[DD-PBE0] a-In-Ga-Zn-O (In:Ga:Zn = 1:4:1) containing an H_i defect, number of atoms: 174, sample index: 8, Fermi level: CBM, reference: ½H2 (remark: a learned potential made the glass; the activation energy is too high, to judge by measurements): lowest formation energy plus long-range migration barrier (charge +1) = 1.39 eV
[DFT (r2SCAN)] interstitial H in amorphous In-Ga-Zn oxide (In:Ga:Zn = 3:2:1), 174-atom sample no. 3, Fermi level at the conduction band minimum, against ½H2 (remark: a learned potential made the glass; the activation energy is too high, to judge by measurements): lowest formation energy plus long-range migration barrier (charge +1) = 0.05 eV
[DFT (r2SCAN)] oxygen vacancy (V_O) in amorphous indium zinc oxide with In:Zn = 1:3, number of atoms: 153, sample index: 3, Fermi level: CBM, reference: ½O2 (remark: a learned potential made the glass; not checked against measurements): lowest formation energy plus long-range migration barrier (charge +2) = 3.07 eV
[hybrid DFT (HSE06)] interstitial H in amorphous InGaZnO4 (cooling rate of 3 × 10¹² K/s), number of atoms: 168, sample index: 2, Fermi level: CBM, reference: ½H2 (remark: a learned potential made the glass; the activation energy is too high, to judge by measurements): lowest formation energy plus long-range migration barrier (charge +1) = 0.48 eV